{"compound": "ordered MgSn0.5Si0.5N2", "space_group": "Pmn21", "system": "donors: 10, acceptors: 10, bias: 0.3", "method": "Kwant, on bands from r2SCAN with spin-orbit coupling", "reverse tunneling current at V_R = 0.3 V [log₁₀ of A/cm²]": -0.5, "tunnelling resistance at zero bias [log₁₀ of Ω cm²]": 1.9, "J_peak (forward tunnelling) [log₁₀ of A/cm²]": -3.63}
{"compound": "RbSnTe2", "space_group": "I4/mcm", "method": "HSE", "calculated band gap [eV]": 0.00}
{"compound": "ikunolite (Bi4S3)", "method": "rev-vdW-DF2", "calculated band gap [eV]": 0.00}
{"compound": "RhGa2", "space_group": "Fm-3m", "method": "r2SCAN, with independent particles", "film k at 193 nm": 1.63, "refractive index n of the film at 193 nm": 1.77}